Simulation summary

| compound | case | theory | remark | result |
|---|---|---|---|---|
| ZnTe (F-43m) with Cu on 6.25% of the Zn sites (1.1×10²¹ cm⁻³) | periodic array of neutral dopants, at the undoped r2SCAN+rVV10 lattice, no spin-orbit coupling | r2SCAN | the same calculation in HSE06 missed its lab check | calculated band gap change of the undoped host at the same hole concentration in a jellium background 0.020 eV; increase in the optical gap ΔE_g,opt (undoped host, equal hole density in jellium) 0.472 eV; hole effective mass from the plasma frequency (undoped host in jellium, same p) 0.547 mₑ; unscreened intraband plasma energy ħω_p of the undoped host cell charged with an equal number of holes in jellium 1.67 eV |
| Si3Ge (P-4m2) with Al on 0.521% of the Si sites (1.9×10²⁰ cm⁻³) | ordered alloy, periodic array of neutral dopants, site beside 2 Si and 2 Ge, at the undoped r2SCAN lattice, site symmetry mm2, no spin-orbit coupling | LAK on r2SCAN geometries | the same calculation in HSE06 missed its lab check; another form is close in energy, and other methods may prefer it | calculated band gap change of the undoped host at the same hole concentration in a jellium background 0.004 eV; hole effective mass from the plasma frequency (undoped host in jellium, same p) 0.329 mₑ; unscreened intraband plasma energy ħω_p of the undoped host cell charged with an equal number of holes in jellium 0.889 eV |
| MgZnO2 (Pmc21) with Ga replacing 12.5% of the Mg atoms, i.e. 2.6×10²¹ Ga atoms per cm³ | chemically ordered alloy, periodic neutral impurities, r2SCAN lattice of the undoped host, spin-orbit coupling neglected | HSE06 on r2SCAN geometries | this method missed its lab check | calculated band gap change of the undoped host at the same electron concentration in a jellium background -0.304 eV; absorption-edge upshift ΔE (undoped host + jellium, same electron concentration n) 1.417 eV; m*_e,opt of the undoped host at matched carrier density with jellium compensation 0.547 mₑ; unscreened plasma energy E_p of the undoped host with an equal conduction-electron density on a uniform positive background 2.58 eV |
| B-substituted 3C-SiC (F-43m, 1.56% of the Si sublattice, dopant concentration 7.6×10²⁰ cm⁻³) | neutral dopants in a periodic supercell, undoped r2SCAN lattice parameters, without SOC | HSE06 on r2SCAN geometries | this method missed its lab check | calculated band gap change of the undoped host at the same hole concentration in a jellium background -0.006 eV; hole effective mass from the plasma frequency (undoped host in jellium, same p) 0.659 mₑ; unscreened intraband plasma energy ħω_p of the undoped host cell charged with an equal number of holes in jellium 1.26 eV |
| selenium-doped c-BN (F-43m) (Se on 3.12% of N sites, 2.7×10²¹ Se atoms per cm³) | neutral dopants in a periodic supercell, undoped r2SCAN lattice parameters, without SOC | TASK on r2SCAN geometries | the same calculation in HSE06 missed its lab check | calculated band gap change of the undoped host at the same electron concentration in a jellium background -0.060 eV; m*_e,opt of the undoped host at matched carrier density with jellium compensation 0.418 mₑ; unscreened plasma energy E_p of the undoped host with an equal conduction-electron density on a uniform positive background 2.96 eV |
| BP (F-43m) with a substitutional beryllium concentration of 2.7×10²¹ cm⁻³ (6.25% of the boron sublattice) | neutral dopants in a periodic supercell, undoped r2SCAN lattice parameters, without SOC | r2SCAN | the same calculation in HSE06 missed its lab check | calculated band gap change of the undoped host at the same hole concentration in a jellium background 0.039 eV; hole effective mass from the plasma frequency (undoped host in jellium, same p) 0.448 mₑ; unscreened intraband plasma energy ħω_p of the undoped host cell charged with an equal number of holes in jellium 2.87 eV |
| Te-doped BP (F-43m, 6.7×10²⁰ cm⁻³, 1.56% of P sites substituted) | neutral dopants in a periodic supercell, undoped r2SCAN lattice parameters, without SOC | LAK on r2SCAN geometries | the same calculation in HSE06 missed its lab check | calculated band gap change of the undoped host at the same electron concentration in a jellium background -0.005 eV; m*_e,opt of the undoped host at matched carrier density with jellium compensation 0.378 mₑ; unscreened plasma energy E_p of the undoped host with an equal conduction-electron density on a uniform positive background 1.56 eV |
| Hg-doped InAs (F-43m, 5.6×10²⁰ cm⁻³, 3.12% of In sites substituted) | ordered neutral dopants, r2SCAN+rVV10 lattice parameters of the pristine host, spin-orbit coupling neglected | LAK on r2SCAN geometries | the same calculation in HSE06 missed its lab check | calculated band gap change of the undoped host at the same hole concentration in a jellium background 0.005 eV; increase in the optical gap ΔE_g,opt (undoped host, equal hole density in jellium) 0.357 eV; hole effective mass from the plasma frequency (undoped host in jellium, same p) 0.492 mₑ; unscreened intraband plasma energy ħω_p of the undoped host cell charged with an equal number of holes in jellium 1.25 eV |
| ZnO (space group P63mc) doped with 1.2×10²¹ cm⁻³ Bi (2.78% of the Zn sublattice) | neutral dopants in a periodic supercell, undoped r2SCAN lattice parameters, without SOC | HSE06 on r2SCAN geometries | this method missed its lab check | calculated band gap change of the undoped host at the same electron concentration in a jellium background -0.136 eV; absorption-edge upshift ΔE (undoped host + jellium, same electron concentration n) 1.223 eV; m*_e,opt of the undoped host at matched carrier density with jellium compensation 0.437 mₑ; unscreened plasma energy E_p of the undoped host with an equal conduction-electron density on a uniform positive background 1.93 eV |
| V-substituted SiGe (F-43m, Ge-site dopant fraction 6.25%, dopant concentration 1.5×10²¹ cm⁻³) | chemically ordered alloy, periodic neutral impurities, r2SCAN lattice of the undoped host, spin-orbit coupling neglected | TASK on r2SCAN geometries | the same calculation in HSE06 missed its lab check | calculated band gap change of the undoped host at the same hole concentration in a jellium background 0.035 eV; hole effective mass from the plasma frequency (undoped host in jellium, same p) 0.322 mₑ; unscreened intraband plasma energy ħω_p of the undoped host cell charged with an equal number of holes in jellium 2.50 eV |
| crystalline InAlP2 (P-4m2) with 6.8×10²⁰ cm⁻³ of Cd impurities at 6.25% In-site occupancy | chemically ordered alloy, periodic neutral impurities, r2SCAN lattice of the undoped host, spin-orbit coupling neglected | LAK on r2SCAN geometries | the same calculation in HSE06 missed its lab check | calculated band gap change of the undoped host at the same hole concentration in a jellium background 0.024 eV; hole effective mass from the plasma frequency (undoped host in jellium, same p) 0.705 mₑ; unscreened intraband plasma energy ħω_p of the undoped host cell charged with an equal number of holes in jellium 1.15 eV |
| cubic SrTiO3 (Pm-3m) with La on 3.7% of the Sr sites (6.2×10²⁰ cm⁻³) | periodic array of neutral dopants, at the undoped r2SCAN lattice, no spin-orbit coupling | LAK on r2SCAN geometries | the same calculation in HSE06 missed its lab check; forms that distort the whole host were lower | calculated band gap change of the undoped host at the same electron concentration in a jellium background 0.053 eV; m*_e,opt of the undoped host at matched carrier density with jellium compensation 0.750 mₑ; unscreened plasma energy E_p of the undoped host with an equal conduction-electron density on a uniform positive background 1.07 eV |
| InN (space group P63mc) doped with 2.0×10²¹ cm⁻³ Sn (6.25% of the In sublattice) | neutral dopants in a periodic supercell, undoped r2SCAN lattice parameters, without SOC | TASK on r2SCAN geometries | the same calculation in HSE06 missed its lab check | calculated band gap change of the undoped host at the same electron concentration in a jellium background -0.103 eV; absorption-edge upshift ΔE (undoped host + jellium, same electron concentration n) 2.265 eV; m*_e,opt of the undoped host at matched carrier density with jellium compensation 0.525 mₑ; unscreened plasma energy E_p of the undoped host with an equal conduction-electron density on a uniform positive background 2.29 eV |
| GaAs (F-43m) with a substitutional mercury concentration of 1.4×10²¹ cm⁻³ (6.25% of the gallium sublattice) | neutral dopants in a periodic supercell, undoped r2SCAN lattice parameters, without SOC | r2SCAN | the same calculation in HSE06 missed its lab check | calculated band gap change of the undoped host at the same hole concentration in a jellium background 0.012 eV; increase in the optical gap ΔE_g,opt (undoped host, equal hole density in jellium) 0.650 eV; hole effective mass from the plasma frequency (undoped host in jellium, same p) 0.439 mₑ; unscreened intraband plasma energy ħω_p of the undoped host cell charged with an equal number of holes in jellium 2.08 eV |
| Br-doped ZnSe (F-43m, 6.9×10²⁰ cm⁻³, 3.12% of Se sites substituted) | neutral dopants in a periodic supercell, undoped r2SCAN lattice parameters, without SOC | LAK on r2SCAN geometries | the same calculation in HSE06 missed its lab check | calculated band gap change of the undoped host at the same electron concentration in a jellium background -0.006 eV |
| substitutionally I-doped w-CdSe (P6₃mc), I_Se at 2.78% site fraction of the Se sublattice, 4.9×10²⁰ cm⁻³ | ordered neutral dopants, r2SCAN+rVV10 lattice parameters of the pristine host, spin-orbit coupling neglected | HSE06 on r2SCAN geometries | this method missed its lab check | calculated band gap change of the undoped host at the same electron concentration in a jellium background -0.058 eV; absorption-edge upshift ΔE (undoped host + jellium, same electron concentration n) 1.222 eV; m*_e,opt of the undoped host at matched carrier density with jellium compensation 0.312 mₑ; unscreened plasma energy E_p of the undoped host with an equal conduction-electron density on a uniform positive background 1.47 eV |
| AlSb (F-43m) with Cd on 3.12% of the Al sites (5.4×10²⁰ cm⁻³) | periodic array of neutral dopants, at the undoped r2SCAN+rVV10 lattice, no spin-orbit coupling | r2SCAN | the same calculation in HSE06 missed its lab check | calculated band gap change of the undoped host at the same hole concentration in a jellium background 0.017 eV; hole effective mass from the plasma frequency (undoped host in jellium, same p) 0.419 mₑ; unscreened intraband plasma energy ħω_p of the undoped host cell charged with an equal number of holes in jellium 1.33 eV |
| α-phase Ga2O3 (space group R-3c) with 3.12% of the Ga atoms replaced by Si (1.3×10²¹ cm⁻³) | neutral dopants in a periodic supercell, undoped r2SCAN lattice parameters, without SOC | TASK on r2SCAN geometries | the same calculation in HSE06 missed its lab check | calculated band gap change of the undoped host at the same electron concentration in a jellium background -0.036 eV; m*_e,opt of the undoped host at matched carrier density with jellium compensation 0.445 mₑ; unscreened plasma energy E_p of the undoped host with an equal conduction-electron density on a uniform positive background 2.00 eV |
| InP (F-43m) with a substitutional calcium concentration of 1.2×10²¹ cm⁻³ (6.25% of the indium sublattice) | ordered neutral dopants, r2SCAN+rVV10 lattice parameters of the pristine host, spin-orbit coupling neglected | r2SCAN | the same calculation in HSE06 missed its lab check | calculated band gap change of the undoped host at the same hole concentration in a jellium background 0.024 eV; increase in the optical gap ΔE_g,opt (undoped host, equal hole density in jellium) 0.541 eV; hole effective mass from the plasma frequency (undoped host in jellium, same p) 0.547 mₑ; unscreened intraband plasma energy ħω_p of the undoped host cell charged with an equal number of holes in jellium 1.76 eV |
| Ge (Fd-3m) with Mg on 1.56% of the Ge sites (6.8×10²⁰ cm⁻³) | periodic array of neutral dopants, at the undoped r2SCAN lattice, no spin-orbit coupling, conduction band edge taken at L | LAK on r2SCAN geometries | the same calculation in HSE06 missed its lab check | calculated band gap change of the undoped host at the same hole concentration in a jellium background 0.007 eV; increase in the optical gap ΔE_g,opt (undoped host, equal hole density in jellium) 0.859 eV; hole effective mass from the plasma frequency (undoped host in jellium, same p) 0.329 mₑ; unscreened intraband plasma energy ħω_p of the undoped host cell charged with an equal number of holes in jellium 2.39 eV |
| Br_Se-doped wurtzite CdSe (P63mc, 6.25% of Se sites, 1.1×10²¹ cm⁻³) | ordered neutral dopants, r2SCAN+rVV10 lattice parameters of the pristine host, spin-orbit coupling neglected | r2SCAN | the same calculation in HSE06 missed its lab check | calculated band gap change of the undoped host at the same electron concentration in a jellium background -0.033 eV; absorption-edge upshift ΔE (undoped host + jellium, same electron concentration n) 1.533 eV; m*_e,opt of the undoped host at matched carrier density with jellium compensation 0.469 mₑ; unscreened plasma energy E_p of the undoped host with an equal conduction-electron density on a uniform positive background 1.80 eV |
| GaN (P63mc) with Hf on 2.78% of the Ga sites (1.2×10²¹ cm⁻³) | periodic array of neutral dopants, at the undoped r2SCAN lattice, no spin-orbit coupling | TASK on r2SCAN geometries | the same calculation in HSE06 missed its lab check | calculated band gap change of the undoped host at the same electron concentration in a jellium background -0.045 eV; absorption-edge upshift ΔE (undoped host + jellium, same electron concentration n) 1.480 eV; m*_e,opt of the undoped host at matched carrier density with jellium compensation 0.444 mₑ; unscreened plasma energy E_p of the undoped host with an equal conduction-electron density on a uniform positive background 1.95 eV |
| InAs (F-43m) with Ca on 3.12% of the In sites (5.6×10²⁰ cm⁻³) | periodic array of neutral dopants, at the undoped r2SCAN+rVV10 lattice, no spin-orbit coupling | LAK on r2SCAN geometries | the same calculation in HSE06 missed its lab check | calculated band gap change of the undoped host at the same hole concentration in a jellium background 0.005 eV; increase in the optical gap ΔE_g,opt (undoped host, equal hole density in jellium) 0.357 eV; hole effective mass from the plasma frequency (undoped host in jellium, same p) 0.492 mₑ; unscreened intraband plasma energy ħω_p of the undoped host cell charged with an equal number of holes in jellium 1.25 eV |
| Sn-doped AlP (F-43m, 3.8×10²⁰ cm⁻³, 1.56% of Al sites substituted) | neutral dopants in a periodic supercell, undoped r2SCAN lattice parameters, without SOC | HSE06 on r2SCAN geometries | this method missed its lab check | calculated band gap change of the undoped host at the same electron concentration in a jellium background -0.024 eV; m*_e,opt of the undoped host at matched carrier density with jellium compensation 0.371 mₑ; unscreened plasma energy E_p of the undoped host with an equal conduction-electron density on a uniform positive background 1.19 eV |
| As-substituted 2H-MoS2 (P63/mmc, 1.56% of S replaced, N_As = 5.8×10²⁰ cm⁻³) | periodically doped bulk layered solid, neutral dopants, cell held at the pristine r2SCAN+rVV10 size and shape, no spin-orbit interaction | TASK on r2SCAN+rVV10 geometries | the same calculation in HSE06 missed its lab check; the band edge that is followed isn't the host's outermost in this method | calculated band gap change of the undoped host at the same hole concentration in a jellium background 0.005 eV |
| Si-doped InSb (F-43m, 2.3×10²⁰ cm⁻³, 1.56% of In sites substituted) | ordered neutral dopants, r2SCAN+rVV10 lattice parameters of the pristine host, spin-orbit coupling neglected | TASK on r2SCAN geometries | the same calculation in HSE06 missed its lab check | calculated band gap change of the undoped host at the same electron concentration in a jellium background -0.005 eV |
| BAs (F-43m) with a substitutional carbon concentration of 1.1×10²¹ cm⁻³ (3.12% of the arsenic sublattice) | neutral dopants in a periodic supercell, undoped r2SCAN lattice parameters, without SOC | TASK on r2SCAN geometries | the same calculation in HSE06 missed its lab check | calculated band gap change of the undoped host at the same hole concentration in a jellium background 0.020 eV; hole effective mass from the plasma frequency (undoped host in jellium, same p) 0.312 mₑ; unscreened intraband plasma energy ħω_p of the undoped host cell charged with an equal number of holes in jellium 2.25 eV |
| α-Ga2O3:Hf (R-3c) with 1.56% of Ga replaced by Hf (6.5 × 10^20 cm^-3) | neutral dopants in a periodic supercell, undoped r2SCAN lattice parameters, without SOC | r2SCAN | the same calculation in HSE06 missed its lab check | calculated band gap change of the undoped host at the same electron concentration in a jellium background -0.009 eV; m*_e,opt of the undoped host at matched carrier density with jellium compensation 0.373 mₑ; unscreened plasma energy E_p of the undoped host with an equal conduction-electron density on a uniform positive background 1.55 eV |
| ZnSe (F-43m) with a substitutional sodium concentration of 1.4×10²¹ cm⁻³ (6.25% of the zinc sublattice) | neutral dopants in a periodic supercell, undoped r2SCAN lattice parameters, without SOC | LAK on r2SCAN geometries | the same calculation in HSE06 missed its lab check | calculated band gap change of the undoped host at the same hole concentration in a jellium background 0.025 eV; increase in the optical gap ΔE_g,opt (undoped host, equal hole density in jellium) 0.437 eV; hole effective mass from the plasma frequency (undoped host in jellium, same p) 0.747 mₑ; unscreened intraband plasma energy ħω_p of the undoped host cell charged with an equal number of holes in jellium 1.59 eV |
| Se-doped GaSb (F-43m, 5.5×10²⁰ cm⁻³, 3.12% of Sb sites substituted) | ordered neutral dopants, r2SCAN+rVV10 lattice parameters of the pristine host, spin-orbit coupling neglected | TASK on r2SCAN geometries | the same calculation in HSE06 missed its lab check | calculated band gap change of the undoped host at the same electron concentration in a jellium background -0.003 eV |
| Si-doped GaSb (F-43m, 2.7×10²⁰ cm⁻³, 1.56% of Ga sites substituted) | ordered neutral dopants, r2SCAN+rVV10 lattice parameters of the pristine host, spin-orbit coupling neglected | TASK on r2SCAN geometries | the same calculation in HSE06 missed its lab check | calculated band gap change of the undoped host at the same electron concentration in a jellium background -0.001 eV |
| Si-doped AlSb (F-43m, 5.4×10²⁰ cm⁻³, 3.12% of Sb sites substituted) | ordered neutral dopants, r2SCAN+rVV10 lattice parameters of the pristine host, spin-orbit coupling neglected | TASK on r2SCAN geometries | the same calculation in HSE06 missed its lab check | calculated band gap change of the undoped host at the same hole concentration in a jellium background 0.019 eV; hole effective mass from the plasma frequency (undoped host in jellium, same p) 0.410 mₑ; unscreened intraband plasma energy ħω_p of the undoped host cell charged with an equal number of holes in jellium 1.34 eV |